DFT results

| Compound | Case | Theory | Remark | Result |
|---|---|---|---|---|
| the reaction AlH3(N(CH3)3)* → AlH3* + N(CH3)3* on Al-terminated Al3Ti(110) precovered with 10.0 Cl per nm² | 1.4 nm² cell | harmonic transition-state theory on r2SCAN+rVV10//rev-vdW-DF2 | the same calculation in rev-vdW-DF2 missed its lab check on clean surfaces' barriers; the layer has a lower arrangement that the search missed; the barrier may be too high, as the path starts above the reactants' lowest state; the saddle has no imaginary mode on a rigid slab; the surface itself rearranges; the layer rearranges into a higher form than its reference, and a lower one may exist; may include a further rebuilding of the surface; may be too fast, as any rise to the separated fragments isn't counted | log10 of the reactive uptake coefficient at 300 °C, excluding site blocking by the layer -10.6 |
| gallium zinc oxide (amorphous, 1 Ga per 2 Zn) | O atom (bonded to 1 Ga and 3 Zn at 1.87 to 2.14 Å), non-defective cell, melt-quench realization 5 | r2SCAN | such values missed their lab check; a learned potential made the glass | ¹⁷O quadrupolar coupling constant C_Q 2.35 MHz; electric field gradient asymmetry parameter 0.41 |